A (001)-oriented film of K (thickness ~8 Å, Li replacing the outermost K atoms) was studied in DFT-PBE (remark: doubtful), where its mean density of states in a window of roughly ±0.2 eV centred on E_F equals 0.930 states/eV per atom.
IrCoSi2(0 1 0) surface (Pmc2_1) (6.2 Å thin film) was studied in DFT-PBE, where its mean density of states in a window of roughly ±0.2 eV centred on E_F equals 0.538 states/eV per atom.
A 2D slab of 1T-TiSe2 (N = 3 layers) was studied in optB88-vdW, where its mean density of states in a window of roughly ±0.2 eV centred on E_F equals 0.264 states/eV per atom.
A (001) film of Ag (about 10 Å thick) was studied in DFT-PBEsol, where its mean density of states in a window of roughly ±0.2 eV centred on E_F equals 0.256 states/eV per atom.
SrFe2As2(1 0 1) surface (I4/mmm) (11.3 Å thin film) was studied in WC (remark: doubtful), where its mean density of states in a window of roughly ±0.2 eV centred on E_F equals 1.137 states/eV per atom.
A (0001)-oriented film of Zn (with a thickness of about 7 Å) was studied in DFT-PBE, where its mean density of states in a window of roughly ±0.2 eV centred on E_F equals 0.204 states/eV per atom.
Cu3Ga(0001) surface (P6_3/mmc) (4.3 Å thin film) was studied in DFT-r2SCAN (remark: doubtful), where its mean density of states in a window of roughly ±0.2 eV centred on E_F equals 0.262 states/eV per atom.
WMoN2(11-20) surface (P3m1) (8.7 Å thin film) was studied in DFT-PBEsol, where its mean density of states in a window of roughly ±0.2 eV centred on E_F equals 0.562 states/eV per atom.